Simulation summary

With CCSD(T)//ωB97X-D3(BJ), we obtain for the RhF2 + O channel of gas-phase RhOF2 dissociation (remark: not checked against measurements; some of this molecule's thresholds have a large triples correction) a bond dissociation energy D_0 of 3.27 eV.
With r2SCAN-D4//ωB97X-D3(BJ), we obtain for the gas-phase dissociation AsH(iPr) → As(iPr) + H (remark: not checked against measurements) a bond dissociation energy D_0 of 2.91 eV.
With CCSD(T)//ωB97X-D3(BJ), we obtain for the gas-phase dissociation nPr → C2H5 + CH2 (parent molecule: propyl radical) (remark: not checked against measurements) a bond dissociation energy D_0 of 4.15 eV.
With PBE0-D3(BJ)//ωB97X-D3(BJ), we obtain for the gas-phase dissociation BCl(NEt2) → B(NEt2) + Cl (remark: not checked against measurements) a bond dissociation energy D_0 of 4.02 eV.
With ωB97M-V//ωB97X-D3(BJ), we obtain for the gas-phase dissociation PdCl → Pd + Cl (remark: not checked against measurements) a bond dissociation energy D_0 of 2.80 eV.
Calculations on the gas-phase dissociation ZrH4 → ZrH3 + H with r2SCAN-D4//ωB97X-D3(BJ) (remark: not checked against measurements) yield a bond dissociation energy D_0 of 2.98 eV.
Calculations on the Si(SiCl3)Cl + Cl channel of gas-phase Si(SiCl3)Cl2 dissociation with ωB97M-V//ωB97X-D3(BJ) (remark: not checked against measurements) yield a bond dissociation energy D_0 of 3.35 eV.
With ωB97M-V//ωB97X-D3(BJ), we obtain for the ZrClBr2 + Br channel of gas-phase ZrClBr3 dissociation (remark: not checked against measurements) a bond dissociation energy D_0 of 4.07 eV.